Computed values

Ru3V2 (I4/mmm, no. 139), neutral ruthenium vacancy (4-fold site), 25-atom cell / r²SCAN / average DOS within approximately ±0.4 eV of the Fermi level 0.818 states/eV per atom
AuCu2S4Sb (I-42m, no. 121), nickel dopant on a gold site, 1 in 4 / GGA-PBEsol / average DOS within approximately ±0.4 eV of the Fermi level 0.412 states/eV per atom
Co4NbPt (F-43m, no. 216), neutral platinum vacancy, 24-atom cell / r²SCAN / average DOS within approximately ±0.4 eV of the Fermi level 0.890 states/eV per atom / spin polarisation near the Fermi level -54.22 % / net magnetic moment of the simulation cell (spin only) 24.23 μ_B / maximum local spin moment 1.819 μ_B
ScZr5Ru4 (P4/mmm), Ta substituting for Zr (site 3 of 3), 1 in 20 / GGA-PBEsol / average DOS within approximately ±0.4 eV of the Fermi level 0.789 states/eV per atom